Computed values

1. germanium (Fd3̄m), ordered S-for-Ge substitution (1 per 16 Ge sites), neutral Ge₁₅S supercell, space group F4̄3m, (111)[112̄] shear, all other stress components relaxed: r2SCAN separation of the germanium–sulfur neighbours most extended by the load when sheared to 0% strain 2.531 Å, separation of the germanium–sulfur neighbours most extended by the load when sheared to 1.4% strain 2.545 Å, separation of the germanium–sulfur neighbours most extended by the load when sheared to 3.5% strain 2.568 Å, separation of the germanium–sulfur neighbours most extended by the load when sheared to 7% strain 2.602 Å, separation of the germanium–sulfur neighbours most extended by the load when sheared to 10.5% strain 2.635 Å, separation of the germanium–sulfur neighbours most extended by the load when sheared to 14% strain 2.654 Å